Simulation summary

PBE+U gives Mg2VO4 (space group I41/amd) a total magnetic moment per atom of 0.14 Bohr magnetons per atom.

DFT (PBEsol) predicts that TbAs (space group Fm-3m) (-0.5% uniaxial strain along [110]) has a total magnetic moment per atom of 2.99 Bohr magnetons per atom.

r2SCAN meta-GGA gives Gd2O2Te (space group I4/mmm) a total magnetic moment per atom of 2.80 Bohr magnetons per atom.

DFT (PBEsol) gives an atomically thin sheet of NiTiO2Br2 a total magnetic moment per atom of 0.33 Bohr magnetons per atom.

r2SCAN meta-GGA gives TiGa3O6 (space group R3) a total magnetic moment per atom of 0.10 Bohr magnetons per atom.

DFT (PBE) predicts that TaMnB4 (space group R3m) (-1% biaxial strain in the (0001) plane) has a total magnetic moment per atom of 0.22 Bohr magnetons per atom.

DFT (PBE) gives Ba6MnBi5 (space group Pmmn) a total magnetic moment per atom of 0.36 Bohr magnetons per atom.

PW91 predicts that Fe2Co5Ni (space group P4/mmm) (+2% uniaxial strain along [001]) has a total magnetic moment per atom of 1.68 Bohr magnetons per atom.

DFT (PBEsol) gives Fe3Pd (space group C2/m) a total magnetic moment per atom of 2.07 Bohr magnetons per atom.

SCAN gives BaFe2TiO6 (space group R3) a total magnetic moment per atom of 0.00 Bohr magnetons per atom.

DFT (PBE) gives MgCo7O8 (space group P3m1) (+1.5% uniaxial strain along [0001]) (remark: not the ground state) a total magnetic moment per atom of 1.31 Bohr magnetons per atom.

r2SCAN meta-GGA predicts that L10 CoNi (space group P4/mmm) (at 5 GPa) has a total magnetic moment per atom of 1.27 Bohr magnetons per atom. Experiment gives Co0.5Ni0.5 (alloy, fcc, Fm-3m) at ambient pressure a saturation moment per atom of 1.173 μB (298 K).